Calculated properties

At the PBEsol level, HfZrO4 (P-4m2) (+2.4% biaxial strain in the (001) plane) shows a calculated band gap of 3.7 eV.